First-principles data

At the r2SCAN level, ZrV3CN3 (No. 38) shows an E_f of -1.14 eV per atom.